Relaxed structures from a DFT study of RhCl3 adsorbed on Rh(111) precovered with 7.9 NH per nm²

They can include metastable forms and reference structures, such as a clean host or a free molecule. Learned potentials proposed many of the starting structures, and made any amorphous part.

A slab (Cl3H8N8Rh65), relaxed in rev-vdW-DF2 with the first 32 atoms held:
84
Lattice="10.7803 0 0 -5.3901 9.336 0 0 0 25" pbc="T T F"
Rh 0 1.556 6
Rh 2.695 1.556 6
Rh 5.39 1.556 6
Rh 8.085 1.556 6
Rh -1.347 3.89 6
Rh 1.347 3.89 6
Rh 4.043 3.89 6
Rh 6.738 3.89 6
Rh -2.695 6.224 6
Rh 0 6.224 6
Rh 2.695 6.224 6
Rh 5.39 6.224 6
Rh -4.043 8.558 6
Rh -1.348 8.558 6
Rh 1.348 8.558 6
Rh 4.043 8.558 6
Rh 1.347 0.778 8.2
Rh 4.043 0.778 8.2
Rh 6.738 0.778 8.2
Rh 9.433 0.778 8.2
Rh 0 3.112 8.2
Rh 2.695 3.112 8.2
Rh 5.39 3.112 8.2
Rh 8.085 3.112 8.2
Rh -1.347 5.446 8.2
Rh 1.347 5.446 8.2
Rh 4.043 5.446 8.2
Rh 6.738 5.446 8.2
Rh -2.695 7.78 8.2
Rh 0 7.78 8.2
Rh 2.695 7.78 8.2
Rh 5.39 7.78 8.2
Rh 1.328 2.35 10.335
Rh 5.403 0.006 10.393
Rh 8.083 0.01 10.371
Rh 4.047 2.336 10.35
Rh 6.742 2.329 10.364
Rh 9.427 2.328 10.358
Rh -0.008 4.68 10.386
Rh 2.688 4.67 10.353
Rh 5.39 4.675 10.373
Rh 8.076 4.676 10.372
Rh -4.045 7.032 10.411
Rh -1.356 7.023 10.393
Rh 1.34 7.005 10.393
Rh 4.04 7.016 10.363
Rh -5.385 9.334 10.381
Rh -2.686 9.321 10.39
Rh 2.63 1.595 12.411
Rh 0.006 1.574 12.527
Rh 6.717 3.857 12.509
Rh 4.043 8.572 12.527
Rh -1.356 3.864 12.619
Rh 1.325 3.899 12.622
Rh 2.703 6.177 12.56
Rh 5.334 1.615 12.726
Rh 3.969 3.864 12.653
Rh -2.736 6.226 12.672
Rh -0.021 6.189 12.678
Rh 5.349 6.19 12.71
Rh 1.414 8.509 12.676
Rh -4.035 8.618 12.765
Rh -1.317 8.678 12.836
Rh 8.058 1.524 13.12
N -1.134 2.387 13.898
N 6.585 2.557 13.935
N -1.399 5.381 13.861
N 3.967 5.407 13.872
N 6.691 6.999 13.874
N 0.081 7.721 13.873
N 2.811 9.073 13.964
N 4.356 0.776 14.277
Rh 3.03 2.098 14.823
H -0.852 2.478 14.886
H 6.287 2.73 14.92
H -1.36 5.335 14.888
H 3.927 5.266 14.895
H 6.692 7.045 14.903
H 0.104 7.683 14.902
Cl 1.366 0.452 15.03
H 4.999 0.492 15.035
H 2.876 8.852 14.966
Cl 1.401 3.874 15.063
Cl 4.585 3.149 16.305

A slab (Cl3H8N8Rh65), relaxed in rev-vdW-DF2 with the first 32 atoms held:
84
Lattice="10.7803 0 0 -5.3901 9.336 0 0 0 25" pbc="T T F"
Rh 0 1.556 6
Rh 2.695 1.556 6
Rh 5.39 1.556 6
Rh 8.085 1.556 6
Rh -1.347 3.89 6
Rh 1.347 3.89 6
Rh 4.043 3.89 6
Rh 6.738 3.89 6
Rh -2.695 6.224 6
Rh 0 6.224 6
Rh 2.695 6.224 6
Rh 5.39 6.224 6
Rh -4.043 8.558 6
Rh -1.348 8.558 6
Rh 1.348 8.558 6
Rh 4.043 8.558 6
Rh 1.347 0.778 8.2
Rh 4.043 0.778 8.2
Rh 6.738 0.778 8.2
Rh 9.433 0.778 8.2
Rh 0 3.112 8.2
Rh 2.695 3.112 8.2
Rh 5.39 3.112 8.2
Rh 8.085 3.112 8.2
Rh -1.347 5.446 8.2
Rh 1.347 5.446 8.2
Rh 4.043 5.446 8.2
Rh 6.738 5.446 8.2
Rh -2.695 7.78 8.2
Rh 0 7.78 8.2
Rh 2.695 7.78 8.2
Rh 5.39 7.78 8.2
Rh 6.742 2.329 10.349
Rh 6.735 6.99 10.348
Rh 2.694 9.331 10.346
Rh -1.338 2.336 10.414
Rh 1.343 2.325 10.36
Rh 4.035 2.341 10.389
Rh -2.68 4.669 10.404
Rh -0.004 4.657 10.412
Rh 2.685 4.658 10.402
Rh 5.387 4.681 10.353
Rh -1.346 6.99 10.382
Rh 1.343 7.001 10.366
Rh 4.035 6.997 10.38
Rh -5.388 9.331 10.368
Rh -2.703 9.333 10.361
Rh 0.002 9.329 10.358
Rh 8.047 1.522 12.523
Rh 1.33 3.807 12.545
Rh 6.706 3.845 12.537
Rh -4.035 8.509 12.515
Rh -1.347 8.597 12.528
Rh 2.655 6.224 12.636
Rh 1.376 8.582 12.624
Rh 4.049 8.618 12.567
Rh 5.381 1.526 12.673
Rh -2.729 6.236 12.675
Rh -0.007 6.222 12.665
Rh 5.369 6.264 12.717
Rh -0.032 1.505 12.773
Rh 2.672 1.534 12.775
Rh -1.458 3.83 12.837
Rh 4.048 3.922 12.776
N 1.324 7.057 13.837
N 4.056 0.657 13.882
N 1.31 2.421 13.917
N 5.498 3.101 13.854
N -1.352 5.508 13.875
N 3.981 5.548 13.913
N -4.045 7.092 13.893
N 9.932 0.304 14.202
H 5.218 9.17 14.823
H 4.28 0.649 14.896
H 1.266 2.49 14.942
H 5.622 2.96 14.878
H -1.364 5.515 14.905
H 3.938 5.652 14.938
H -4.033 7.114 14.923
H 1.443 7.147 14.866
Rh 8.225 0.734 15.045
Cl 8.785 2.971 15.095
Cl 6.191 1.164 16.212
Cl 3.026 7.999 16.172

A slab (Cl3H8N8Rh65), relaxed in rev-vdW-DF2 with the first 32 atoms held:
84
Lattice="10.7803 0 0 -5.3901 9.336 0 0 0 25" pbc="T T F"
Rh 0 1.556 6
Rh 2.695 1.556 6
Rh 5.39 1.556 6
Rh 8.085 1.556 6
Rh -1.347 3.89 6
Rh 1.347 3.89 6
Rh 4.043 3.89 6
Rh 6.738 3.89 6
Rh -2.695 6.224 6
Rh 0 6.224 6
Rh 2.695 6.224 6
Rh 5.39 6.224 6
Rh -4.043 8.558 6
Rh -1.348 8.558 6
Rh 1.348 8.558 6
Rh 4.043 8.558 6
Rh 1.347 0.778 8.2
Rh 4.043 0.778 8.2
Rh 6.738 0.778 8.2
Rh 9.433 0.778 8.2
Rh 0 3.112 8.2
Rh 2.695 3.112 8.2
Rh 5.39 3.112 8.2
Rh 8.085 3.112 8.2
Rh -1.347 5.446 8.2
Rh 1.347 5.446 8.2
Rh 4.043 5.446 8.2
Rh 6.738 5.446 8.2
Rh -2.695 7.78 8.2
Rh 0 7.78 8.2
Rh 2.695 7.78 8.2
Rh 5.39 7.78 8.2
Rh -2.691 4.662 10.348
Rh -0.007 4.67 10.349
Rh 5.389 4.665 10.35
Rh 0.004 0.007 10.395
Rh 2.696 0.013 10.412
Rh 1.348 2.336 10.393
Rh 4.041 2.326 10.354
Rh 6.74 2.324 10.392
Rh 9.434 2.326 10.356
Rh 2.698 4.672 10.354
Rh -4.039 7.025 10.395
Rh -1.343 7.034 10.411
Rh 1.344 7.01 10.399
Rh 4.038 7.005 10.36
Rh -0.006 9.333 10.372
Rh 2.707 9.328 10.366
Rh -1.352 3.832 12.537
Rh 1.348 3.935 12.526
Rh 4.047 3.861 12.513
Rh 6.723 3.907 12.555
Rh -2.744 6.156 12.643
Rh 4.063 8.492 12.585
Rh -4.053 8.589 12.6
Rh 1.343 8.604 12.574
Rh 0.031 1.539 12.726
Rh 5.384 1.543 12.68
Rh 8.088 1.53 12.691
Rh 2.652 1.567 12.725
Rh 0.028 6.177 12.67
Rh 2.689 6.211 12.718
Rh 5.389 6.198 12.678
Rh -1.373 8.475 12.847
N 4.055 2.448 13.832
N 6.737 0.725 13.89
N -1.361 2.397 13.855
N 1.351 5.357 13.903
N 6.712 5.355 13.876
N -1.377 6.794 13.857
N 4.054 7.022 13.871
N 1.342 1.411 14.266
H 6.743 0.674 14.918
H 1.308 2.245 14.874
H -1.339 2.33 14.885
H 4.055 2.439 14.861
H 1.327 5.347 14.93
H 6.735 5.522 14.907
H -1.456 6.799 14.888
H 4.124 7.173 14.894
Rh -3.992 9.036 15.197
Cl -1.641 9.176 15.263
Cl 4.555 9.28 15.824
Cl -3.852 7.033 16.442

A slab (Cl3H8N8Rh65), relaxed in rev-vdW-DF2 with the first 32 atoms held:
84
Lattice="10.7803 0 0 -5.3901 9.336 0 0 0 25" pbc="T T F"
Rh 0 1.556 6
Rh 2.695 1.556 6
Rh 5.39 1.556 6
Rh 8.085 1.556 6
Rh -1.347 3.89 6
Rh 1.347 3.89 6
Rh 4.043 3.89 6
Rh 6.738 3.89 6
Rh -2.695 6.224 6
Rh 0 6.224 6
Rh 2.695 6.224 6
Rh 5.39 6.224 6
Rh -4.043 8.558 6
Rh -1.348 8.558 6
Rh 1.348 8.558 6
Rh 4.043 8.558 6
Rh 1.347 0.778 8.2
Rh 4.043 0.778 8.2
Rh 6.738 0.778 8.2
Rh 9.433 0.778 8.2
Rh 0 3.112 8.2
Rh 2.695 3.112 8.2
Rh 5.39 3.112 8.2
Rh 8.085 3.112 8.2
Rh -1.347 5.446 8.2
Rh 1.347 5.446 8.2
Rh 4.043 5.446 8.2
Rh 6.738 5.446 8.2
Rh -2.695 7.78 8.2
Rh 0 7.78 8.2
Rh 2.695 7.78 8.2
Rh 5.39 7.78 8.2
Rh 1.331 2.346 10.336
Rh 9.422 2.335 10.35
Rh 2.683 4.669 10.348
Rh 5.399 0.008 10.39
Rh 8.081 0.007 10.366
Rh 4.054 2.343 10.355
Rh 6.747 2.329 10.409
Rh -0.005 4.677 10.378
Rh 5.388 4.669 10.362
Rh 8.076 4.674 10.364
Rh -4.043 7.023 10.447
Rh -1.36 7.023 10.4
Rh 1.34 7.005 10.37
Rh 4.047 7.01 10.364
Rh -2.685 9.326 10.391
Rh 5.39 9.335 10.366
Rh 2.644 1.604 12.42
Rh 0 1.566 12.511
Rh 2.686 6.196 12.527
Rh 4.073 8.567 12.541
Rh -1.343 3.875 12.619
Rh 1.325 3.89 12.625
Rh 3.949 3.88 12.643
Rh 6.694 3.932 12.645
Rh 0.028 6.2 12.638
Rh 1.409 8.527 12.647
Rh -4.055 8.615 12.633
Rh 5.303 1.605 12.708
Rh -2.702 6.287 12.745
Rh 5.327 6.279 12.749
Rh -1.349 8.639 12.826
Rh 8.061 1.544 13
N -1.303 5.399 13.847
N -1.153 2.377 13.868
N 6.576 2.468 13.917
N 3.901 5.439 13.854
N 6.7 5.484 13.891
N 0.087 7.726 13.852
N 2.804 9.12 13.922
N 4.339 0.726 14.274
Cl 1.378 0.198 14.889
Rh 2.965 1.961 14.882
H -0.909 2.445 14.868
H 6.327 2.592 14.92
H 3.858 5.285 14.875
H -1.241 5.351 14.873
H 6.662 5.421 14.918
H 0.104 7.665 14.88
H 2.848 8.968 14.939
H 5.008 0.443 15.008
Cl 1.343 3.756 15.088
Cl 4.541 3.151 16.21

A slab (Cl3H8N8Rh65), relaxed in rev-vdW-DF2 with the first 32 atoms held:
84
Lattice="10.7803 0 0 -5.3901 9.336 0 0 0 25" pbc="T T F"
Rh 0 1.556 6
Rh 2.695 1.556 6
Rh 5.39 1.556 6
Rh 8.085 1.556 6
Rh -1.347 3.89 6
Rh 1.347 3.89 6
Rh 4.043 3.89 6
Rh 6.738 3.89 6
Rh -2.695 6.224 6
Rh 0 6.224 6
Rh 2.695 6.224 6
Rh 5.39 6.224 6
Rh -4.043 8.558 6
Rh -1.348 8.558 6
Rh 1.348 8.558 6
Rh 4.043 8.558 6
Rh 1.347 0.778 8.2
Rh 4.043 0.778 8.2
Rh 6.738 0.778 8.2
Rh 9.433 0.778 8.2
Rh 0 3.112 8.2
Rh 2.695 3.112 8.2
Rh 5.39 3.112 8.2
Rh 8.085 3.112 8.2
Rh -1.347 5.446 8.2
Rh 1.347 5.446 8.2
Rh 4.043 5.446 8.2
Rh 6.738 5.446 8.2
Rh -2.695 7.78 8.2
Rh 0 7.78 8.2
Rh 2.695 7.78 8.2
Rh 5.39 7.78 8.2
Rh 4.039 2.329 10.349
Rh 2.705 0.005 10.367
Rh 8.087 0.003 10.377
Rh -1.346 2.334 10.372
Rh 1.351 2.332 10.368
Rh 6.738 2.331 10.374
Rh -2.696 4.669 10.394
Rh -0.003 4.665 10.387
Rh 2.701 4.669 10.418
Rh 5.388 4.668 10.407
Rh -4.041 7.001 10.365
Rh -1.344 7.004 10.356
Rh 1.345 7.002 10.353
Rh 4.049 6.991 10.393
Rh -5.386 9.334 10.359
Rh 0.002 9.335 10.376
Rh 8.089 1.574 12.49
Rh -2.681 6.299 12.535
Rh -4.006 8.557 12.55
Rh 2.698 1.531 12.567
Rh -0.036 6.243 12.567
Rh 5.409 6.217 12.578
Rh -1.369 8.536 12.58
Rh -0.028 1.512 12.678
Rh 5.416 1.517 12.712
Rh -1.445 3.938 12.73
Rh 4.077 3.887 12.71
Rh 6.802 3.939 12.711
Rh 2.715 6.265 12.727
Rh 1.35 8.605 12.723
Rh 4.091 8.571 12.661
Rh 1.307 3.885 12.835
N 1.263 5.569 13.844
N -0.139 3.045 13.894
N 2.741 2.989 13.86
N 5.471 3.1 13.879
N 2.752 7.873 13.908
N -5.273 9.278 13.857
N -0.116 9.267 13.883
N 8.052 4.206 14.284
H 2.788 2.915 14.885
H -0.183 3.12 14.922
H 5.48 3.155 14.907
H 8.082 3.416 14.949
H 1.069 5.643 14.863
Cl 5.777 6.234 14.924
H 2.778 7.867 14.936
H -5.159 9.193 14.879
H -0.286 9.178 14.899
Rh -2.671 6.013 15.072
Cl -2.545 8.239 15.851
Cl -0.689 5.445 16.185

A slab (Cl3H8N8Rh65, net moment 0.9 μB), relaxed in rev-vdW-DF2 with the first 32 atoms held:
84
Lattice="10.7803 0 0 -5.3901 9.336 0 0 0 25" pbc="T T F"
Rh 0 1.556 6
Rh 2.695 1.556 6
Rh 5.39 1.556 6
Rh 8.085 1.556 6
Rh -1.347 3.89 6
Rh 1.347 3.89 6
Rh 4.043 3.89 6
Rh 6.738 3.89 6
Rh -2.695 6.224 6
Rh 0 6.224 6
Rh 2.695 6.224 6
Rh 5.39 6.224 6
Rh -4.043 8.558 6
Rh -1.348 8.558 6
Rh 1.348 8.558 6
Rh 4.043 8.558 6
Rh 1.347 0.778 8.2
Rh 4.043 0.778 8.2
Rh 6.738 0.778 8.2
Rh 9.433 0.778 8.2
Rh 0 3.112 8.2
Rh 2.695 3.112 8.2
Rh 5.39 3.112 8.2
Rh 8.085 3.112 8.2
Rh -1.347 5.446 8.2
Rh 1.347 5.446 8.2
Rh 4.043 5.446 8.2
Rh 6.738 5.446 8.2
Rh -2.695 7.78 8.2
Rh 0 7.78 8.2
Rh 2.695 7.78 8.2
Rh 5.39 7.78 8.2
Rh -0.001 0.001 10.367
Rh 8.09 0.001 10.37
Rh 1.349 2.331 10.403
Rh 4.043 2.332 10.36
Rh 6.74 2.329 10.405
Rh 9.433 2.327 10.362
Rh -2.689 4.669 10.368
Rh -0.004 4.668 10.367
Rh 2.697 4.668 10.362
Rh 5.39 4.668 10.359
Rh -4.04 7.001 10.418
Rh -1.35 6.994 10.364
Rh 1.348 7.003 10.406
Rh 4.045 7 10.357
Rh -2.689 9.334 10.368
Rh -0.006 9.335 10.366
Rh -1.348 3.84 12.546
Rh 6.732 3.969 12.545
Rh -1.349 8.5 12.55
Rh 4.043 3.84 12.554
Rh 1.343 3.965 12.561
Rh 4.041 8.505 12.553
Rh -4.049 8.634 12.565
Rh 1.342 8.634 12.561
Rh -0.006 1.569 12.74
Rh 2.692 1.556 12.715
Rh 5.391 1.56 12.719
Rh -0.005 6.235 12.741
Rh 2.691 6.226 12.702
Rh 5.38 6.227 12.737
Rh 8.086 1.565 12.754
Rh -2.698 6.228 12.776
N 1.351 0.732 13.918
N 6.726 0.722 13.923
N -1.348 2.445 13.918
N 4.038 2.413 13.875
N 1.354 5.394 13.9
N 6.715 5.365 13.92
N -1.339 7.107 13.927
N 4.016 7.087 13.893
H 1.374 0.723 14.947
H -1.338 2.53 14.944
H 4.006 2.536 14.905
H 6.638 5.18 14.935
H 1.423 5.319 14.931
H 3.911 7.103 14.925
H 6.701 0.684 14.95
H -1.308 7.18 14.952
Cl 2.348 3.42 16.4
Cl 5.708 3.56 16.527
Rh 3.942 4.968 16.745
Cl 2.497 6.711 16.804

A slab (H8N8Rh64), relaxed in rev-vdW-DF2 with the first 32 atoms held:
80
Lattice="10.7803 0 0 -5.3901 9.336 0 0 0 25" pbc="T T F"
Rh 0 1.556 6
Rh 2.695 1.556 6
Rh 5.39 1.556 6
Rh 8.085 1.556 6
Rh -1.347 3.89 6
Rh 1.347 3.89 6
Rh 4.043 3.89 6
Rh 6.738 3.89 6
Rh -2.695 6.224 6
Rh 0 6.224 6
Rh 2.695 6.224 6
Rh 5.39 6.224 6
Rh -4.043 8.558 6
Rh -1.348 8.558 6
Rh 1.348 8.558 6
Rh 4.043 8.558 6
Rh 1.347 0.778 8.2
Rh 4.043 0.778 8.2
Rh 6.738 0.778 8.2
Rh 9.433 0.778 8.2
Rh 0 3.112 8.2
Rh 2.695 3.112 8.2
Rh 5.39 3.112 8.2
Rh 8.085 3.112 8.2
Rh -1.347 5.446 8.2
Rh 1.347 5.446 8.2
Rh 4.043 5.446 8.2
Rh 6.738 5.446 8.2
Rh -2.695 7.78 8.2
Rh 0 7.78 8.2
Rh 2.695 7.78 8.2
Rh 5.39 7.78 8.2
Rh 2.69 9.333 10.348
Rh 0.004 0.004 10.372
Rh 2.691 0 10.359
Rh 5.396 0.003 10.365
Rh -1.344 2.34 10.389
Rh 1.349 2.329 10.362
Rh 4.038 2.342 10.402
Rh 6.735 2.325 10.378
Rh -2.696 4.672 10.363
Rh 0.017 4.668 10.379
Rh 2.699 4.667 10.406
Rh 5.392 4.68 10.36
Rh -1.346 6.994 10.399
Rh 1.347 6.995 10.368
Rh 4.039 7.001 10.396
Rh 6.735 6.996 10.361
Rh 1.352 3.839 12.546
Rh -4.035 8.521 12.54
Rh -1.354 8.602 12.515
Rh 8.102 1.552 12.605
Rh 6.772 3.833 12.562
Rh -1.391 3.928 12.562
Rh 1.345 8.556 12.563
Rh 4.029 8.624 12.559
Rh 2.668 1.548 12.736
Rh 4.084 3.925 12.732
Rh -2.706 6.218 12.729
Rh -0.005 6.22 12.73
Rh 2.646 6.251 12.687
Rh 5.385 6.28 12.72
Rh 5.431 1.506 12.764
Rh -0.015 1.566 12.76
N 4.023 0.657 13.896
N 9.358 0.742 13.9
N 1.339 2.44 13.922
N 5.518 3.127 13.879
N -1.354 5.367 13.913
N 4 5.519 13.907
N -4.037 7.112 13.907
N 1.328 7.121 13.9
H 4.022 0.602 14.921
H 9.296 0.697 14.923
H 1.347 2.503 14.947
H 5.546 3.184 14.904
H -1.369 5.317 14.938
H 3.998 5.52 14.935
H -4.042 7.174 14.933
H 1.344 7.16 14.927
